crystal & symmetry & case & theory & remark & result \\
\hline
tetrakis(dimethylamido)titanium on clean Pd(111) & - & molecularly adsorbed at 0.95 per nm² & vdW-DF2 & - & d_min(N_ads-Pd_surf) 2.26 Å \\
Mo diffusion in bulk bcc W & - & - & RPBE & the same calculation in r2SCAN missed its lab check & Ea (diffusion, incl. any defect formation) 4.82 eV \\
WBr5 adsorbed on the silicon-terminated (112) face of tetragonal WSi2 already covered with 5.6 iodine atoms per square nanometer & - & slab area 1.24 × 10⁻¹⁴ cm² per cell & optB88-vdW//rev-vdW-DF2 & the same calculation in rev-vdW-DF2 missed its lab check on clean surfaces; the surface itself rearranges; the layer has a lower arrangement that the search missed; may include a further rebuilding of the surface & surface binding energy of the adsorbate, Eb (negative if bound) -0.79 eV \\
amorphous mixed oxide of indium, gallium and zinc in the atomic proportions 1:1:4 & - & Zn atom (neighbours O at 1.96, 2.04, 2.04 and 2.50 Å; H at 1.68 Å; nearest metal Zn at 2.94 Å; 1.68 Å from the defect) at an O vacancy holding two H (charge 0; as two H on metals; the missing O was bonded to 2 In and 2 Zn; nearest metals In at 2.0 Å, Zn at 2.1 Å, Zn at 2.2 Å, In at 2.9 Å and Ga at 3.1 Å) & r2SCAN meta-GGA & such values missed their lab check; a learned potential made the glass & ⁶⁷Zn NQCC (C_Q) -14.2 MHz; asymmetry parameter η of the electric field gradient tensor 0.31 \\
clean Ru(0001) & - & surface Ru atom (bonded to 9 Ru, and to Cl of the adsorbate; level with the adsorbate-free surface's top heavy atom; one of 2 alike) beside intact adsorbed SiMe2Cl2, areal coverage of 0.99 per square nanometer & r2SCAN ΔSCF on r2SCAN+rVV10 geometries & its lab check passed, but had no case like this; at best metastable, as a reacted form is lower & BE(Ru 3d5/2) relative to the Fermi edge with single-line experimental calibration 279.69 eV; Ru 3d5/2 core-level shift with respect to the substrate line -0.31 eV; initial-state part of BE(Ru 3d5/2) − BE(substrate Ru 3d5/2) -0.25 eV; final-state relaxation term in BE(Ru 3d5/2) − BE(substrate Ru 3d5/2) -0.06 eV \\
bare β-Si3N4(10-10) & - & etch step HCl(g) → Cl (on 1 Si) + H (on 1 N) (HCl splitting its H-Cl bond, starting over Si and N), 1.32 nm² cell & HSE06-D3(BJ)//r2SCAN+rVV10 & not checked against measurements & energy of the product state with respect to the non-interacting reactants -4.24 eV \\
reaction Al(CH3CH(CH2)CH3)2* + ZrCp2Cl2* → Al(CH3CH(CH2)CH3)2Cl* + ZrCp2Cl* on Al-terminated D023-ZrAl3(110) & - & - & rev-vdW-DF2 & this method puts whole depositions too far uphill & reaction energy at infinite separation of the adsorbed species -0.41 eV \\
InP(110) clean surface & - & neutral Si atom on In's site, slab model with a 1.47 nm² lateral cell & rev-vdW-DF2//r2SCAN+rVV10 & r2SCAN+rVV10 missed its lab check; may include the trapping of the dopant's carrier & E(top layer) − E(layer 6) -0.47 eV; segregation energy from the sixth atomic layer to the second atomic layer, negative if favourable -0.48 eV; energy change on moving the atom from the sixth layer to the third layer -0.31 eV; fourth-layer segregation energy, referenced to the sixth layer, negative if favourable -0.05 eV \\
polar orthorhombic (Pca21) HfO2 with Sn on 6.25% of the cation sites & - & (001) film at 0% biaxial strain, one quasi-random Hf30Sn2O64 cell, uniform polarization reversal through the tetragonal structure & HSE06 on r2SCAN+rVV10 geometries & - & computed Eg (at the transition state) 5.90 eV \\
amorphous In-Ga-Zn oxide (In:Ga:Zn = 1:4:1) & - & O atom (bonded to 3 Ga; 2.91 Å from the defect) at an O vacancy with one H 2.5 Å away (charge +1; as H on metal; the missing O was bonded to 3 Ga; the metals nearest to the vacant site are Ga at 1.8 Å, Ga at 2.2 Å, Ga at 2.3 Å, Zn at 2.8 Å and Ga at 3.1 Å) & r2SCAN meta-GGA & such values missed their lab check; a learned potential made the glass & ¹⁷O NMR quadrupolar coupling parameter C_Q 5.33 MHz; asymmetry parameter η of the electric field gradient tensor 0.07 \\
the gas-phase reaction MoO2(acac)2 + Si(NH2)3 → MoO(acac)2 + Si(O)(NH2)3 & - & second reactant: a molecular model of a K centre, which is a threefold Si with an unpaired electron; surface modeled: silicon nitride; acac: acetylacetonate & PBE0-D3(BJ)//ωB97X-D3(BJ) & not checked against measurements; the pair has a much lower bound form, so the molecule may stay on the site instead & enthalpy of reaction at 298 K 25.5 kJ/mol \\
Ni2Al3 & P-3m1, No. 164 & Ir diffusing by the vacancy mechanism, substituting for Al, as a complex with a vacant Al site & PBEsol on r2SCAN geometries & not checked against measurements; the host rearranges differently round the pair and the lone vacancy; in the lowest pair an atom of Ni has filled the Al vacancy and left its own site empty & impurity–vacancy binding energy (positive if attractive) 0.57 eV \\
gaseous PCl2(OiPr) & - & name: dichloro(isopropoxy)phosphine & binary-encounter-Bethe (BEB) theory on G0W0 levels//ωB97X-D3(BJ) & this method missed its lab check & maximum total electron-impact ionization cross section 20.0 Å² \\
θ-TaN(0001), with a full layer of NH in the places of the next N & - & N atom (in C6H18HfN3; bonded to 2 C and Hf; accepting an H bond from N; one of 3 alike) of the adsorbed product of the step N-H* + Hf(NMe2)4 → N-Hf(NMe2)3* + HNMe2, areal coverage of 1.12 per square nanometer & RPBE ΔSCF on r2SCAN+rVV10 geometries & its lab check passed, but had no case like this; an idealized termination; the program warned about the relaxation's electronic state; the slab is probably too thin, so it may be 0.4 eV off; the product may have lower forms & BE(N 1s) relative to the Fermi edge with single-line experimental calibration 397.54 eV; N 1s core-level shift with respect to the substrate line -0.48 eV \\
H/Si0.5Ge0.5(100)-(2×1) with two H per dimer, one on each atom & - & surface Ge atom (bonded to H and 2 Ge, and to Al of the adsorbate; 0.3 Å above the adsorbate-free surface's top heavy atom) beside reacted Al(NMe2)3 (inserted into a surface Ge-Si bond), areal coverage of 0.82 per square nanometer & r2SCAN ΔSCF on r2SCAN+rVV10 geometries & its lab check passed, but had no case like this; one random arrangement of the alloy; a 3p hole stands in for the 3d one; other products may be lower & Ge 3d5/2 core-level binding energy (CLBE, from the surface's pre-adsorption vacuum level, aligned to one measured peak) 33.42 eV; Ge 3d5/2 core-level shift with respect to the substrate line -0.21 eV; initial-state part of BE(Ge 3d5/2) − BE(substrate Ge 3d5/2) -0.44 eV; final-state relaxation term in BE(Ge 3d5/2) − BE(substrate Ge 3d5/2) 0.23 eV \\
a Si dangling bond (backed by two Si and one O) near the interface of SiO2 on Si0.75Ge0.25(001) strained to Si & - & 0.7 Å into the Si0.75Ge0.25 from interface 2, total charge 0, reaction: Si• + H2O → Si-OH + H & RPBE + transition-state theory with a kT/h prefactor & one path at one site in one model; the bonds that change differ from those named; the released atom ends up bonded, not free; only one step of a longer route, starting from an intermediate; not checked against measurements & log10(k_rev/s⁻¹) with zero-point energy correction at 125 °C 2.8; log10(k_rev/s⁻¹) with zero-point energy correction at 400 °C 7.2 \\
near-interface Ga vacancy, HfO2 on (0001) GaN & - & 0.9 Å into GaN from interface 1, Ga-polarity (0001) face of GaN touching HfO2, 3 bonds to N and 1 to O & HSE06 hybrid DFT & one site in one model; the defect moves or rebonds away from this site & spin-only total magnetic moment of the supercell, charge state +1 2 μ_B; shortest distance between N atoms on opposite sides of the vacancy, charge state +1 1.32 Å; maximum Hirshfeld spin moment on a single atom (N), charge state +1 1.32 μ_B \\
hydroxylated β-Ga2O3(010), with 5.8 terminal OH and 5.8 bridging OH per nm² & - & reaction OH* + H2S → SH* + H2O (surface group's replacement), 1.37 nm² cell & r2SCAN+rVV10 & - & ZPE correction to the activation barrier, relative to the adsorbed state -0.07 eV; change in the transition-state energy on including ZPE, versus separated reactants 0.01 eV; ZPE correction to the adsorption energy of the unreacted adsorbed state 0.08 eV; ZPE correction to the reaction energy, separated reactants → separated products 0.05 eV \\
a shorted capacitor of polar (Pca21) Hf0.5Zr0.5O2 (001) between O-ended IrO2(100) electrodes & - & 8 cation planes thick, ordered alloy, rutile IrO2 strained to fit the film, abrupt single-domain model, polarization counted from cubic fluorite, with 1/2 N added for each outermost cation at its top interface, polarized away from the top interface & RPBE on r2SCAN+rVV10 geometries & not checked against measurements; an electrode reconstructed; the reference film became distorted at an interface & n-type Schottky barrier shift at the top interface with respect to the stoichiometric case -0.57 eV \\
N diffusion into the Sc-terminated ScSi(010) surface & - & lattice axes ordered c < a < b, the least strongly bound of 10.3 N/nm² adsorbed atoms (6 per cell), the others staying on the surface, from its preferred surface site down to its preferred site in the top 2.15 Å & r2SCAN+rVV10 on rescaled rev-vdW-DF2 geometries & not checked against measurements & overall ΔE‡ (no ZPE correction) 1.77 eV \\
C on Si's site near the interface of SiO2 on 4H-SiC(11-20) & - & 3.8 Å into the 4H-SiC from interface 1, at a site bonded to 4 C, Fermi level at the VBM of 4H-SiC, against graphite and Si & r2SCAN meta-GGA & one site in one model; not checked against measurements & formation energy (q = 0) 3.92 eV \\
zinc blende AlN with Ca on 25% of the cation sites and Ge on 25% of the cation sites & - & stress-free, one quasi-random Al24Ca12Ge12N48 cell & DFT-LDA & not checked against measurements & total energy relative to the wurtzite structure 92.6 meV per formula unit \\
gallium zinc oxide (amorphous, 2 Ga per 1 Zn) & - & Zn atom (bonded to 4 O; 3.74 Å from the defect) at an O vacancy holding two H (charge 0; as two H on metals; the missing O was bonded to 2 Ga and 2 Zn; nearest metals Zn at 1.7 Å, Ga at 2.0 Å, Ga at 2.2 Å, Zn at 2.4 Å and Zn at 3.5 Å) & LAK on r2SCAN geometries & such values missed their lab check; a learned potential made the glass; the sign means little, as η is near 1 & ⁶⁷Zn NQCC (C_Q) 17.3 MHz \\
gallium nitride & - & Cd–B complex (CdGa–BGa), charge 0, spin 1/2, about C1 symmetry, nucleus: N with 1 B at 1.61 Å, 2 Ga at 2.03 to 2.04 Å and 1 Cd at 2.35 Å, with the most spin & r2SCAN on HSE06 geometries & in a test radical the isotropic part was over 25% off the all-electron value & isotropic hyperfine parameter A_iso of ¹⁴N 39.7 MHz; dipolar hyperfine coupling T of ¹⁴N (A∥ = A_iso + 2T) 26.6 MHz \\
Cr segregated to the coincidence interface between Mo(110) and Si-terminated 3C-SiC(111) & - & 1 solute per 0.84 nm², 6:5 surface unit cell match, twist angle 19.5°, SiC strain 2.3% and 0.2% & DFT (PBEsol) & the same calculation in r2SCAN missed its lab check; an idealized interface, with no sites tried inside the SiC; includes a transfer of charge that parted faces wouldn't have & solute-induced change in the work of separation per solute atom in the Rice-Wang model, solute on the SiC side after fracture (negative = embrittling) 0.03 eV \\
gallium phosphide & - & Li incorporated on the Ga sublattice (LiGa), charge -1, spin 1/2, about C3v symmetry, nucleus: P with 3 Ga at 2.31 to 2.33 Å and 1 Li at 2.33 Å, 3.94 Å from the atom with the most spin, mean of 3 alike & HSE06 hybrid DFT & the isotropic part lacks core polarization & eigenvalue of A(³¹P) closest to zero 10.3 MHz; middle principal phosphorus-31 HFC value by magnitude 10.5 MHz; largest-magnitude principal value of the ³¹P hyperfine tensor 49.6 MHz \\
gallium arsenide & - & O–B complex (OAs–BGa), charge 0, spin 1/2, about C3v symmetry, nucleus: As with 4 Ga at 2.45 to 2.46 Å, 5.85 Å from the atom with the most spin, mean of 3 alike & PBEsol on HSE06 geometries & this charge is never the stable one & quadrupole coupling constant e²qQ/h of ⁷⁵As 6.73 MHz; atomic spin population (Voronoi partitioning) 0.020 electrons \\
amorphous mixed oxide of indium, gallium and zinc in the atomic proportions 1:2:1 & - & Zn atom (bonded to 4 O; 3.27 Å from the defect) at interstitial H (charge -1; as a hydroxyl; nearest metals Ga at 2.3 Å, Ga at 2.3 Å, Zn at 2.8 Å, Zn at 3.0 Å and In at 3.0 Å) & HSE06 on r2SCAN geometries & such values missed their lab check; a learned potential made the glass; metals trap two of the electrons, and in HSE06 such forms are almost never as stable as charge +1; includes a lasting rearrangement of the glass & ⁶⁷Zn NQCC (C_Q) 18.1 MHz \\
wurtzite ZnO with Ca on 8.33% of the cation sites & - & (0001) film at -1% biaxial strain, one quasi-random Zn44Ca4O48 cell, uniform polarization reversal through the layered hexagonal structure & r2SCAN+rVV10 & - & volume per cation at the transition state 22.68 Å3; ratio of lattice constants c/a at the transition state 1.542; computed Eg (at the transition state) 1.65 eV \\
bixbyite In2O3 & Ia-3 & Al on In's site next to N on O's site, charge +2, spin 1/2, on the In site with 6 O at a mean 2.19 Å, about C1 symmetry, nucleus: Al with 4 O at 1.85 to 1.96 Å and 1 N at 1.91 Å, part of the defect, 1.91 Å from the atom with the most spin & HSE06 hybrid DFT & the isotropic part lacks core polarization & isotropic ²⁷Al HFCC -22.8 MHz; axial part b of the aluminum-27 hyperfine interaction (A∥ = A_iso + 2b) 1.40 MHz \\
hydroxylated hexagonal La2O3(0001), with 10.0 OH per nm² & - & F atom (bonded to C; one of 6 alike) of intact adsorbed hexafluoroacetylacetone (enol), coverage 0.83 per nm² & PBEsol ΔSCF on r2SCAN+rVV10 geometries & not checked against measurements; one of several forms of this termination; the surface is metastable, as it has a lower form; a bond of the surface opens; a little less sure, as it converged slowly & F 1s binding energy shift with respect to F bonded to C in Hhfac vapor, average of 6 like atoms -2.46 eV \\
indium zinc oxide (amorphous, 2 In per 1 Zn) & - & In atom (neighbours O at 2.07, 2.16, 2.18, 2.20, 2.27 and 2.45 Å; nearest metal In at 3.12 Å), undefected host, quenched structure no. 3 & r2SCAN ΔSCF & not checked against measurements; a learned potential made the glass & In 3d XPS binding energy shift vs. the mean over In atoms in the defect-free film -0.34 eV \\